First-principles data

Experiment gives ZrSiO4 (I41/amd) a refractive index of 1.923 (zircon, at 589 nm, approximate) and a size of the birefringence of 0.055 (zircon, single crystal, visible). r²SCAN with independent particles and HSE06's gap, at long wavelengths gives zircon-type ZrSiO₄ (gap: HSE06, wavelength: 589, thickness: 500) a long-wavelength refractive index (IPA) of 1.89 and an independent-particle birefringence Δn in the long-wavelength limit of 0.057. r²SCAN with independent particles and HSE06's gap, at long wavelengths predicts that Ga₂SiTe (Pna2₁) (gap: HSE06, wavelength: 2000, thickness: 500) has a long-wavelength refractive index (IPA) of 3.346 and an independent-particle birefringence Δn in the long-wavelength limit of 0.071. r²SCAN with independent particles and r²SCANh's gap, at long wavelengths gives Cu2AlBSe4 (I-4) (gap: own, wavelength: 589, thickness: 500) a long-wavelength refractive index (IPA) of 2.674 and an independent-particle birefringence Δn in the long-wavelength limit of 0.013. r²SCAN with independent particles and HSE06's gap, at long wavelengths predicts that Ga₄Sr₃O₉ (P1̄) (gap: HSE06, wavelength: 589, thickness: 500) has a long-wavelength refractive index (IPA) of 1.729 and an independent-particle birefringence Δn in the long-wavelength limit of 0.016. r²SCAN+rVV10 with independent particles and G0W0's gap, at long wavelengths gives CdZnGe2P4 (I-4) (gap: G0W0, wavelength: 589, thickness: 500) a long-wavelength refractive index (IPA) of 3.17 and an independent-particle birefringence Δn in the long-wavelength limit of 0.024. r²SCAN+U with independent particles and HSE06's gap, at long wavelengths gives Ni₄MgO₈ (R3̄m) (gap: HSE06, wavelength: 496, thickness: 200) a long-wavelength refractive index (IPA) of 2.57 and an independent-particle birefringence Δn in the long-wavelength limit of 0.438. r²SCAN with independent particles and HSEsol's gap, at long wavelengths gives CuGaTeS (Cc) (gap: own, wavelength: 1000, thickness: 500) a long-wavelength refractive index (IPA) of 2.913 and an independent-particle birefringence Δn in the long-wavelength limit of 0.006. r²SCAN with independent particles and r²SCANh's gap, at long wavelengths predicts that Sc₂Se₃O₁₀ (P2₁/c) (gap: own, wavelength: 266, thickness: 500) has a long-wavelength refractive index (IPA) of 1.82 and an independent-particle birefringence Δn in the long-wavelength limit of 0.135.